Computed values

We ran r²SCAN+rVV10 on the etch step (*O)3Si(OH) + HCl(g) → (*O)2SiCl(OH) + *OH (HCl breaking the Si-O back bond) on amorphous SiO₂ (4.1 OH/nm²) (at a site where one Si atom starts bonded to O at 1.60, O at 1.63, O at 1.64, O at 1.64 Å, 1.45 nm² cell) (remark: this method missed its lab check on barriers; one patch of a glass that a learned potential made; one site of one small amorphous model; the surface is metastable, as it has a lower form) and found that its barrier height measured from the adsorbed state is 1.37 eV, its energy of the TS referenced to the separated reactants is 1.01 eV and its activation barrier in the reverse direction is 1.55 eV.